{"compound": "GaSe", "space_group": "Fm-3m", "lab value": "GaSe (hexagonal, layered): density 5.03 g/cm³", "method": "DFT-r2SCAN", "density [g/cm³]": 6.032, "mean distance to the nearest neighbour [Å]": 2.735, "lattice constant a [Å]": 5.471, "mean distance from the Ga site to its 6 nearest neighbours [Å]": 2.735}